DFT results

Q: What does transition-state theory on rev-vdW-DF2//r2SCAN+rVV10 (no better than guessing on published processes) give for the initial uptake of isopropoxodimethylaluminium after the inhibitor acetic acid (100 Pa; a full layer wherever it stays) on Cu(111) (clean) vs. a-SiO2 (4.1 OH nm⁻²) (p_precursor = 10 Pa) (remark: this method missed its lab check on sticking probabilities; first steps on ideal surfaces, not a film's selectivity; one patch of a glass that a learned potential made; the reference surface relaxed to a lower form; the slab has a lower form; this approach missed its lab check on selectivity; uptake on Cu(111) is rough; uptake on SiO2 may be too low)?
A: The log10 of the uptake selectivity for Cu(111) over SiO2 (ratio of rates) at 150 °C is -4.3.